* gaseous IrF3(OH)⁺, singlet, cation of: trifluoro(hydroxo)iridium: ωB97X-D3(BJ) (remark: a ground state's spin is unsure) center-to-ligand d_min(Ir–F) 1.794 angstrom, longest Ir(center)–F(ligand) distance 1.855 angstrom, d(Ir–O) 1.776 angstrom, smallest fluorine–iridium–fluorine angle 94 °, largest F–Ir–F bond angle 125 °, smallest angle between Ir–F and Ir–O bonds at the same Ir atom 90 °
* gaseous IrF3, name: iridium trifluoride: ωB97X-D3(BJ) center-to-ligand d_min(Ir–F) 1.839 angstrom, longest Ir(center)–F(ligand) distance 1.852 angstrom, smallest fluorine–iridium–fluorine angle 98 °, largest F–Ir–F bond angle 164 °